Within r2SCAN+rVV10, In0.2Ga0.2O0.6 glass (remark: a learned potential made the glass; this method failed its lab check; its conductivities tend to be low) is found to have a vibrational thermal conductivity at 100 K in the Allen–Feldman model of 0.448 W/m·K, a vibrational thermal conductivity at 150 K in the Allen–Feldman model of 0.583 W/m·K, a vibrational thermal conductivity at 200 K in the Allen–Feldman model of 0.673 W/m·K, a vibrational thermal conductivity at 250 K in the Allen–Feldman model of 0.735 W/m·K, a vibrational thermal conductivity at 400 K in the Allen–Feldman model of 0.831 W/m·K and a vibrational thermal conductivity at 500 K in the Allen–Feldman model of 0.859 W/m·K. Within r2SCAN+rVV10, Se31Te27Sb22Ge20 glass (remark: a learned potential made the glass; this method failed its lab check; its conductivities tend to be low) is found to have a vibrational thermal conductivity at 100 K in the Allen–Feldman model of 0.141 W/m·K, a vibrational thermal conductivity at 150 K in the Allen–Feldman model of 0.148 W/m·K, a vibrational thermal conductivity at 200 K in the Allen–Feldman model of 0.151 W/m·K, a vibrational thermal conductivity at 250 K in the Allen–Feldman model of 0.152 W/m·K, a vibrational thermal conductivity at 400 K in the Allen–Feldman model of 0.154 W/m·K and a vibrational thermal conductivity at 500 K in the Allen–Feldman model of 0.154 W/m·K. SiO2-Al2O3-Y2O3 glass (19.7 mol% Al2O3 and 11.8 mol% Y2O3, balance SiO2) was studied in r2SCAN+rVV10 (remark: a learned potential made the glass; this method failed its lab check; its conductivities tend to be low), where its vibrational thermal conductivity at 100 K in the Allen–Feldman model equals 0.431 W/m·K, its vibrational thermal conductivity at 150 K in the Allen–Feldman model equals 0.613 W/m·K, its vibrational thermal conductivity at 200 K in the Allen–Feldman model equals 0.743 W/m·K, its vibrational thermal conductivity at 250 K in the Allen–Feldman model equals 0.836 W/m·K, its vibrational thermal conductivity at 400 K in the Allen–Feldman model equals 0.998 W/m·K and its vibrational thermal conductivity at 500 K in the Allen–Feldman model equals 1.05 W/m·K. Within r2SCAN+rVV10, Si64N21H8O7 glass (2.140 g/cm3) (remark: a learned potential made the glass; this method failed its lab check; its conductivities tend to be low) is found to have a vibrational thermal conductivity at 100 K in the Allen–Feldman model of 0.355 W/m·K, a vibrational thermal conductivity at 150 K in the Allen–Feldman model of 0.484 W/m·K, a vibrational thermal conductivity at 200 K in the Allen–Feldman model of 0.562 W/m·K, a vibrational thermal conductivity at 250 K in the Allen–Feldman model of 0.611 W/m·K, a vibrational thermal conductivity at 400 K in the Allen–Feldman model of 0.681 W/m·K and a vibrational thermal conductivity at 500 K in the Allen–Feldman model of 0.702 W/m·K. Al2O3-doped SiO2 glass (4.2 mol% Al2O3) was studied in r2SCAN+rVV10 (remark: a learned potential made the glass; the cells have voids; this method failed its lab check; its conductivities tend to be low), where its vibrational thermal conductivity at 600 K in the Allen–Feldman model equals 1.15 W/m·K. Within r2SCAN+rVV10, Si0.45N0.55 glass (2.8 g/cm3) (remark: a learned potential made the glass; this method failed its lab check; its conductivities tend to be low) is found to have a vibrational thermal conductivity at 100 K in the Allen–Feldman model of 0.515 W/m·K, a vibrational thermal conductivity at 150 K in the Allen–Feldman model of 0.836 W/m·K, a vibrational thermal conductivity at 200 K in the Allen–Feldman model of 1.08 W/m·K, a vibrational thermal conductivity at 250 K in the Allen–Feldman model of 1.26 W/m·K, a vibrational thermal conductivity at 400 K in the Allen–Feldman model of 1.58 W/m·K and a vibrational thermal conductivity at 500 K in the Allen–Feldman model of 1.68 W/m·K. amorphous Al40Hf38La22 oxide was studied in r2SCAN+rVV10 (remark: a learned potential made the glass; this method failed its lab check; its conductivities tend to be low), where its vibrational thermal conductivity at 600 K in the Allen–Feldman model equals 0.958 W/m·K. ZrO2-SiO2 glass (49 mol% SiO2, balance ZrO2) was studied in r2SCAN+rVV10 (remark: a learned potential made the glass; this method failed its lab check; its conductivities tend to be low), where its vibrational thermal conductivity at 600 K in the Allen–Feldman model equals 0.954 W/m·K. Within r2SCAN+rVV10, Se81Ga19 glass (remark: a learned potential made the glass; this method failed its lab check; its conductivities tend to be low) is found to have a vibrational thermal conductivity at 600 K in the Allen–Feldman model of 0.151 W/m·K. Within r2SCAN+rVV10, ZrO2-La2O3-TeO2 glass (37.4 mol% ZrO2 and 7 mol% La2O3, balance TeO2) (remark: a learned potential made the glass; this method failed its lab check; its conductivities tend to be low) is found to have a vibrational thermal conductivity at 600 K in the Allen–Feldman model of 0.682 W/m·K. Within r2SCAN+rVV10, amorphous Ge40Te37Se23 (remark: a learned potential made the glass; this method failed its lab check; its conductivities tend to be low) is found to have a vibrational thermal conductivity at 600 K in the Allen–Feldman model of 0.153 W/m·K. Within r2SCAN+rVV10, Nb2O5-TiO2-La2O3 glass (40.2 mol% Nb2O5 and 17.3 mol% La2O3, balance TiO2) (remark: a learned potential made the glass; this method failed its lab check; its conductivities tend to be low) is found to have a vibrational thermal conductivity at 600 K in the Allen–Feldman model of 0.951 W/m·K.